Simulation summary

According to DFT (r2SCAN), MgAg₂Ga in Fm3̄m, No. 225 has an unscreened Drude plasma frequency ħω_p of 7.66 eV, a lowest plasmon energy of 10.10 eV, a total solar absorptance of an opaque surface of 30 %, a visible light transmittance of a 10 nm film of 15 % and an average interband ε₂ between 800 and 2500 nm of 9.0.

At the DFT (r2SCAN) level, La₂YCu₂ in P4/mbm, No. 127 shows a first-neighbor distance r(Cu–Cu) of 2.80 Å, a La–Cu nearest-neighbor distance of 3.07 Å and an Y–Cu nearest-neighbor distance of 3.26 Å.

At the r2SCAN+U level, Sr₄Nb₃MoO₁₂ in Im3̄m, No. 229 shows a Nb 4d orbital occupancy per atom of 2.9, a centre of gravity of the occupied Nb 4d states with respect to the Fermi energy of -6.12 eV, a Mo 4d orbital occupancy per atom of 4.1, a centre of gravity of the occupied Mo 4d states with respect to the Fermi energy of -4.60 eV, an O 2p orbital occupancy per atom of 5.0 and a centre of gravity of the occupied O 2p states with respect to the Fermi energy of -5.85 eV.

At the r2SCAN+rVV10 shifted to the HSE06 gap level, Ag3AlSe3 in P21/c shows a principal refractive index at 589 nm (57° from a) of 2.98, a RI at 589 nm (along b) of 3.20 and a 589 nm refractive index for polarization 12° off the c-axis of 3.20.

According to DFT (r2SCAN), LaCu9Zn3 in C2/m has an ωp of 4.68 eV, a root mean square (RMS) electron velocity on the Fermi surface of 5.12 ×10⁵ m/s, a ρ0λ product of 12.6 ×10⁻¹⁶ Ω m², a minimum plasma energy ħω_p of 3.94 eV, a maximum plasma energy ħω_p of 5.22 eV and a ρ0λ along the best axis of 10.4 ×10⁻¹⁶ Ω m².

At the DFT (r2SCAN) level, Hf₂Cu₂Sn in P4/mbm, No. 127 shows an unscreened Drude plasma frequency ħω_p of 2.40 eV, a smallest principal value of unscreened ħω_p of 2.19 eV, a lowest plasmon energy of 16.21 eV, a total solar absorptance of an opaque surface of 45 %, a visible light transmittance of a 10 nm film of 24 % and an energy width ΔE of the hyperbolic window of 0.00 eV.

According to DFT (r2SCAN), FrCaAsO₄ in P2₁/m, No. 11 has a hole eff. mass (b direction) of 2.6 mₑ and a hole eff. mass (a direction) of 19 mₑ.

According to DFT (r2SCAN), Y₂Pt₃GaSi₄ in P4̄m2, No. 115 has an imaginary dielectric function ε2 (interband only) at 0.5 eV of 48, an imaginary dielectric function ε2 (interband only) at 0.75 eV of 31, an imaginary dielectric function ε2 (interband only) at 1 eV of 20, an imaginary dielectric function ε2 (interband only) at 1.25 eV of 15, an imaginary dielectric function ε2 (interband only) at 1.5 eV of 14 and an imaginary dielectric function ε2 (interband only) at 2 eV of 16.

According to DFT (r2SCAN), Ca₁₁Mg₉Zn₄ in Cmmm, No. 65 has a mean atomic volume of 28.7 A^3/atom.

According to hybrid DFT (HSE06), C15H18NOP in P21 has a calculated smallest direct band-gap energy Eg,dir of 4.13 eV and a calculated Eg^SOC of 4.06 eV.

At the r2SCAN+U level, Ca₂CoNbO₆ in P2₁/c, No. 14 shows a principal component of the electric field gradient at the calcium site of -1.99 ×10²¹ V/m², an electric field gradient asymmetry η at the calcium nucleus of 0.62, an absolute value of eQV_zz/h at the calcium nucleus of 1.96 MHz, a highest NQR transition frequency for Ca of 0.404 MHz, a principal component of the electric field gradient at the cobalt site of -0.30 ×10²¹ V/m² and an electric field gradient asymmetry η at the cobalt nucleus of 0.26.

At the DFT (r2SCAN) level, 12442-type KCa₂Fe₄As₄F₂ shows a fractional change in magnetic moment per fractional change in volume of 0.45 and a bulk modulus −V(∂P/∂V) of 50.4 GPa.

At the r2SCAN+rVV10 level, RbBiHgTe3 in Cmcm shows a convex hull distance ΔE_hull of 0.0 meV/atom, an atomisation energy per atom of 2.49 eV per atom, a D_calc of 6.88 g/cm^3 and an energy of formation including the spin-orbit interaction of -0.514 eV per atom.

According to DFT (r2SCAN), HfFeRhAl in F4̄3m, No. 216 has a convex hull distance ΔE_hull of 60 meV/atom, an atomisation energy per atom of 5.68 eV per atom, a D_calc of 10.49 g/cm^3 and an energy of formation including the spin-orbit interaction of -0.675 eV per atom.

At the DFT (r2SCAN) level, Ca8ZnGa2 in C2/m shows a R(450 nm) of 56 %, a R(550 nm) of 54 %, a R(633 nm) of 56 % and a R(650 nm) of 58 %.

At the r2SCAN+rVV10 level, Au₂(Se₆)(AsF₆)₂ in P1̄, No. 2 shows an electron effective mass m* of 2.00 mₑ.